Calculated properties

Task: estimate the PBEsol result for Ru diffusion along the coincidence interface of Cu(111) with Ti(0001) (matched at 4:3 surface cells, rotated by 30°, Ti strained by -0.6% and -0.6%) (remark: the same calculation in r2SCAN missed its lab check; an idealized interface; metastable, as the host can rebuild around the defect).
Answer: energy of the Ru_Cu–V_Cu pair relative to the most stable Ru state there 0.52 eV